First-principles data

HSE06 gives a magnesium substitutional on boron in hexagonal boron nitride (at the measured lattice, charge +1, spin 1, about C3v symmetry, nucleus: B with 3 N at 1.44 to 1.45 Å, 3.82 Å from the atom with the most spin, mean of 3 alike) (remark: in a test radical the isotropic part was over 25% off the all-electron value) a smallest-magnitude ¹¹B A-tensor principal component of -0.34 MHz, a boron-11 HFC principal value (second largest in magnitude) of -0.91 MHz, a principal ¹¹B hyperfine coupling constant with the largest absolute value of -1.28 MHz and a core-polarization correction to the ¹¹B Fermi-contact hyperfine coupling of 0.12 MHz.